post-reaction complex of the ligand exchange Hf(CH3)Cl3 + Al(CH3)3 → Hf(CH3)2Cl2 + Al(CH3)2Cl in the gas phase, singlet by ωB97X-D3(BJ) => r(Hf–Cl) of the scissile bond 2.59 Å, MBO(Hf–Cl) for the bond broken during the reaction 0.53, r(Al–C) of the scissile bond 4.42 Å, MBO(Al–C) for the bond broken during the reaction 0.00, hafnium–carbon distance for the bond that the reaction forms 2.18 Å, Mayer bond order (MBO) of the Hf–C bond created during the reaction 1.12
the gas-phase protolysis HfCl4 + CH3CH2OH → Hf(CH3CH2O)Cl3 + HCl by ωB97X-D3(BJ) => length of the first reactant's hafnium–chlorine bond undergoing reaction 2.31 Å, Mayer bond order of the first reactant's reacting hafnium–chlorine bond 1.17, Hirshfeld charge q_Hf in reactant 1 0.66 e, d(H–O) of the reacting bond in the second reactant 0.96 Å, Mayer bond order (MBO) of the reactive H–O bond in the second reactant 0.98
saddle point for the gas-phase HfHCl3 + SiH4 → HfH2Cl2 + SiH3Cl ligand-exchange reaction, singlet path by ωB97X-D3(BJ) => breaking hafnium–chlorine bond distance 2.57 Å, Mayer bond index of the breaking Hf···Cl bond 0.51, breaking silicon–hydrogen bond distance 1.67 Å, Mayer bond index of the breaking Si···H bond 0.49, forming Hf–H bond length 1.95 Å, Mayer's bond order for the nascent hafnium-hydrogen bond 0.43